| formula | system | theory | remark | result |
|---|---|---|---|---|
| Si(100)-(2×1) surface with one OH and one H per dimer and all OH groups aligned on one side of the row | RuO4 adsorbed, surface cell area 1.18 nm² | transition-state theory on rev-vdW-DF2//r2SCAN+rVV10 | not checked against measurements; a lower, reacted state exists; an electron probably moves on adsorption | activation energy of non-dissociative desorption at 250 °C (Arrhenius) 0.61 eV; base-10 logarithm of the rate constant for desorption of the intact molecule in s⁻¹ at 150 °C 8.9; base-10 logarithm of the rate constant for desorption of the intact molecule in s⁻¹ at 250 °C 10.3; base-10 logarithm of the rate constant for desorption of the intact molecule in s⁻¹ at 350 °C 11.2; base-10 logarithm of the rate constant for desorption of the intact molecule in s⁻¹ at 450 °C 11.8 |
| clean Ru(0001) | reaction HfCp(NMe2)3 → C11H22HfN3* + H* (by C-H scission; HfCp(NMe2)3 = (cyclopentadienyl)tris(dimethylamido)hafnium) at a full inhibitor layer of butyl(dimethylamino)dimethylsilane (bound by SiMe2(nBu)(NMe2) → SiC8H20N* + ½ H2; 1.9 per nm²), surface cell area 1.57 nm² | r2SCAN+rVV10 | not checked against measurements; a product has no bond to the surface, and might desorb; the inhibitors move aside, over an unknown barrier | adsorbed-product state energy with respect to the isolated reactants -0.05 eV |
| amorphous Ta2O5 with 4.7 OH/nm² | reaction Mo(MeCp)(CO)2(NO) → Mo(MeCp)(CO)(NO)* + CO (Mo(MeCp)(CO)2(NO) = dicarbonyl(methylcyclopentadienyl)(nitrosyl)molybdenum), surface cell area 1.27 nm² | optB88-vdW//r2SCAN+rVV10 | not checked against measurements; one patch of a glass that a learned potential made; other bonds change too; the slab has a lower form | adsorbed-product state energy with respect to the isolated reactants -0.27 eV; energy of the separated products relative to the separated reactants -0.02 eV; gaseous product desorption energy 0.25 eV |
| amorphous Si3N4 with 4.3 NH2 and 4.3 NH per nm², carrying the product of N-H* + MoCp2H2 → N-MoH2(C5H5)* + CpH | reaction MoH2(C5H5)* + H2 → MoH3(C5H5)* + H* (with that H on an atom that held the fragment), surface cell area 1.16 nm² | optB88-vdW//r2SCAN+rVV10 | not checked against measurements; its edge-sharing tetrahedra may be unusually reactive; one patch of a glass that a learned potential made; the slab has a lower form | apparent barrier (transition state vs. separated reactants) 0.63 eV; adsorbed-product state energy with respect to the isolated reactants -0.01 eV |
| amorphous Al2O3 with 7.2 OH/nm² | reaction O-H* + Hf(NMe2)4 → O-Hf(NMe2)3* + HNMe2 (Hf(NMe2)4 = tetrakis(dimethylamido)hafnium) at a full inhibitor layer of bis(dimethylamino)dimethylsilane (bound by SiMe2(NMe2)2 + H* → SiC4H12N* + C2H7N; 1.8 per nm²), lateral cell area 1.11 nm², under 10 Pa of gas | transition-state theory on ωB97M-V//r2SCAN+rVV10 | not checked against measurements; from a constrained structure, not a true saddle; one patch of a glass that a learned potential made; the slab has a lower form; the top may be a constrained point on the way into the layer; with estimated vibrations | log10(net TOF / s⁻¹) at 150 °C, without competing reactions -2.6; log10(net TOF / s⁻¹) at 250 °C, without competing reactions -3.4; log10(net TOF / s⁻¹) at 350 °C, without competing reactions -4.0 |
| hydroxylated m-HfO2(-111) (2.3 terminal OH/nm², 2.3 bridging OH/nm²) | reaction BuSH → SBu* + H* (by S-H scission; BuSH = butanethiol), surface cell area 1.31 nm² | optB88-vdW//r2SCAN+rVV10 | r2SCAN+rVV10 missed its lab check on barriers | activation barrier relative to the adsorbed state 0.13 eV; apparent barrier (transition state vs. separated reactants) -1.12 eV |
| Cu2O(100) with 5.6 bridging OH per nm² (a model of copper's native oxide), carrying the product of Ru(cymene)(chd) → C16H21Ru* + H* (by C-H scission, and then H2O leaves to the gas, taking the surface's OH with it) | reaction Ru(cymene)(C6H7)* + H2 → Ru(C6H7)(H2)* + cymene (with the co-reactant's H-H bond parted), 1.43 nm² cell | HSE06-D3(BJ)//r2SCAN+rVV10 | not checked against measurements; a lower path may exist; crowded by its periodic images; from a constrained structure, not a true saddle; the precursor's own reaction is doubtful | activation barrier relative to the adsorbed state 1.63 eV |
| bare W(110) | reaction AlCl3 → AlCl2* + Cl* at a full inhibitor layer of butanethiol (bound by BuSH → C4H9S* + ½ H2; 6.1 per nm²), 1.48 nm² cell | rev-vdW-DF2//r2SCAN+rVV10 | not checked against measurements; the inhibitors move aside, over an unknown barrier; the top may be a constrained point on the way into the layer | apparent barrier (transition state vs. separated reactants) 2.65 eV |
| bare TiN(100) | reaction Cu(dmap)2 → Cu(dmap)* + dmap* (Cu(dmap)2 = bis(1-dimethylamino-2-propoxo)copper), 1.78 nm² cell | r2SCAN+rVV10 | a structure isn't fully relaxed | d_TS(Cu–O) of the bond cleaved in the reaction 3.34 Å; d_TS(Cu–N) of the bond cleaved in the reaction 4.81 Å; minimum possible magnitude of the transition state's imaginary frequency 65 cm-1; ZPE(TS) − ZPE(separated reactants) 0.00 eV |
| unpassivated (010)-oriented NiSi (Pnma axes, with b the smallest lattice constant) | MoCl5 adsorbed on a full inhibitor layer of (dimethylamino)trimethylsilane (bound by SiMe3(NMe2) → SiC5H14N* + ½ H2; 0.9 per nm²), lateral cell area 1.13 nm², under 10 Pa of gas | transition-state theory on r2SCAN+rVV10 | not checked against measurements; the slab has a lower form; with estimated vibrations | log10 of the equilibrium fractional coverage of the molecular (non-dissociated) precursor state at 400 °C, ignoring its reactions 0.0 |
| amorphous SiO2 with 4.1 OH per nm² | reaction [C6H5O3P]H* + HfCl4 → [C6H5O3P]HfCl3* + HCl at a full inhibitor layer of phenylphosphonic acid (bound by PhPO3H2 + OH* → PC6H6O3* + H2O; 3.4 per nm²), less one molecule per cell,, 1.45 nm² cell | HSE06-D3(BJ)//r2SCAN+rVV10 | not checked against measurements; one patch of a glass that a learned potential made; the slab has a lower form | energy of the separated products relative to the separated reactants -1.21 eV |
| clean Cu(111) | (benzene)(1,3-cyclohexadiene)ruthenium adsorbed on a full inhibitor layer of aniline (bound by aniline → C6H6N* + ½ H2; 5.4 per nm²), less one molecule per cell,, surface cell area 1.48 nm² | r2SCAN+rVV10 | - | closest H···C contact, H of the molecule to C of an inhibitor 2.65 Å; elevation of the precursor's Ru above the highest non-hydrogen atom of the undisturbed layer 3.3 Å; Q_Bader(adsorbate) 0.01 e |